| Formula | Case | Functional | Remark | Result |
|---|---|---|---|---|
| aqueous cleavage of the Si-C bond of Si(OH)3-CH2OH (a cluster model of a low-k film, as made or after a plasma) by F⁻ | associative pathway, 3 additional explicit waters, etchant concentration 1 mol/L | ωB97M-V/C-PCM//B3LYP-D4 | this method missed its lab check | Gibbs energy of the reactant complex relative to the separated reactants (25 °C) 3.8 kJ/mol; Gibbs energy of the first transition state relative to the separated reactants (Si-F forms, 25 °C) 33.2 kJ/mol; Gibbs energy of the intermediate relative to the separated reactants (adduct, 25 °C) 14.7 kJ/mol; Gibbs energy of the second transition state relative to the separated reactants (Si-C breaks and H transfer, 25 °C) 127.2 kJ/mol; Gibbs energy of the product complex relative to the separated reactants (25 °C) -95.6 kJ/mol |
| reaction MoCl4(g) + N2H4(g) → Mo(s) + N2(g) + 4 HCl(g) | - | optB88-vdW//rev-vdW-DF2 | this method missed its lab check, putting depositions too far uphill | electronic reaction energy 0.46 eV; reaction free energy with each gas at 1 bar (200 °C) -1.78 eV; reaction free energy with each gas at 1 bar (300 °C) -2.15 eV; reaction free energy with each gas at 1 bar (400 °C) -2.52 eV |
| isolated neutral Ni–Bi atom pair | lowest electronic state found, interaction energy divided by the bare nuclear Coulomb repulsion | scalar-relativistic r²SCAN | not checked against measurements; lacks spin-orbit coupling, which matters here | screening function (1.6 Å apart) 0.000537; screening function (1.8 Å apart) 0.000157; screening function (2 Å apart) -1.95e-05; screening function (2.2 Å apart) -0.000108 |
| AlN(10-10), with one F on each top Al and one H on each top N | surface N atom (bonded to H and 3 Al; 1.6 Å below the surface's top heavy atom; one of 6 alike) | r²SCAN on r²SCAN+rVV10 geometries | - | Bader charge of N (ground state) -2.07 e; Bader charge of N (with the core hole, counting its charge) -1.62 e |
| interstitial O2 molecule in amorphous In-Ga-Zn oxide (In:Ga:Zn = 2:3:1) | void-adjacent site where it sits as triplet O2 in charge state 0, neither O bonded to a metal | r2SCAN | a learned potential made the glass; not checked against measurements, and a related check on crystals missed; one site in one model | effective correlation energy U -0.01 eV |
| carbon-doped Hf0.5Zr0.5O2 in the polar Pca2_1 phase, C on 3.12% of cation sites | unstressed, one Zr16Hf15CO64 special quasi-random structure, single-domain, long axis labelled 1, positive 3 along the polarization relative to the fluorite parent phase | HSE06 | not checked against measurements | elastic constant C11 344 GPa; elastic constant C22 387 GPa; elastic constant C33 391 GPa; elastic constant C23 127 GPa; elastic constant C13 101 GPa; elastic constant C12 129 GPa |
| amorphous HfO2 with 6.7 OH per nm² | reaction Hf(NMe2)4 → HfC8H24N4(H)* (in which the surface's O-H bond parts, with what it took from the surface in brackets; Hf(NMe2)4 = tetrakis(dimethylamido)hafnium) at a full inhibitor layer of benzenethiol (bound by PhSH + OH* → C6H5S* + H2O; 4.2 per nm²), 1.19 nm² cell | rev-vdW-DF2//r²SCAN+rVV10 | not checked against measurements; a product has no bond to the surface, and might desorb; one patch of a glass that a learned potential made; other bonds change too | reaction energy (from the separated reactants to the adsorbed products) -0.05 eV |
| the reaction Al(CH3CH(CH3)O)Cl2* → AlCl2* + CH3CH(CH3)O* on Al-terminated Al3Ti(110) | - | rev-vdW-DF2 | this method missed its lab check | activation barrier from the adsorbed reactant 0.86 eV; energy of the transition state relative to the gas-phase reactant -1.81 eV |
| +2 charged peroxide defect (self-trapped holes) in amorphous indium gallium zinc oxide (In:Ga:Zn = 3:2:1) | avg. of sites at the VB top | HISS | a learned potential made the glass; not checked against measurements, and a related check on crystals missed | transition level below conduction band (+2/0) 2.03 eV; transition level above valence band (+2/0) 1.34 eV |
| Al-doped polar orthorhombic (Pca2_1) ZrO2 with Al on 6.25% of cation sites, compensating vacancies on 1.56% and uncompensated vacancies on 1.56% of the O sites | all stresses relaxed to zero, one SQS model Zr30Al2O62, homogeneous (not domain-wall) switching with polar and spacer layers swapped | LDA | not checked against measurements | switching barrier 50.7 meV per formula unit; energy of the reversed state relative to the start, with the dopants left in place 46.8 meV per formula unit; spontaneous polarization (half the charge switched along c) 47.2 μC/cm² |
| gas-phase reaction SnH3(OMe) → SnH3 + OMe | - | a collision-limit estimate on PBE0-D3(BJ) | not checked against measurements | log10 of an upper bound on the high-pressure rate constant in s⁻¹ (200 °C) -15.3; log10 of an upper bound on the high-pressure rate constant in s⁻¹ (300 °C) -9.5; log10 of an upper bound on the high-pressure rate constant in s⁻¹ (400 °C) -5.5 |
| diamond cubic Si | vanadium substitutional, most stable geometry for each charge state | HSE06 | the spin is unsure | transition level above the valence band top at a hydrostatic volume change of -1.5% (0/-1) 0.230 eV; transition level above the valence band top at a hydrostatic volume change of +1.5% (0/-1) 0.213 eV; transition level above the valence band top at -2% biaxial strain in the (001) plane in the most favourable orientation (0/-1) 0.220 eV; transition level above the valence band top at +2% biaxial strain in the (001) plane in the most favourable orientation (0/-1) 0.074 eV; transition level above the valence band top at -1% strain under uniaxial stress along [110] in the most favourable orientation (0/-1) 0.171 eV; transition level above the valence band top at +1% strain under uniaxial stress along [110] in the most favourable orientation (0/-1) 0.187 eV |